formula & case & theory & remark & initial-state O 1s binding energy relative to the average for oxygen in the defect-free film [eV] & O 1s BE shift (initial state only, same atom, defective minus pristine) [eV] \\
\hline
InGaZnO4 (amorphous, low density, 4.75 g/cm³) & O atom (bonded to 1 In, 1 Ga and 1 Zn; 2.16 Å from the defect) at an O vacancy holding one H (charge +1; as H on metal; the missing O was bonded to 2 In and 1 Ga; nearest metals Ga at 1.7 Å, In at 2.1 Å, Zn at 3.3 Å, In at 3.4 Å and In at 3.6 Å) & r2SCAN & not checked against measurements; a learned potential made the glass; includes a lasting rearrangement of the glass; without the cell's charged background, about 0.2 eV higher per unit of positive charge; with the core hole its sign may differ & -0.04 & -0.11 \\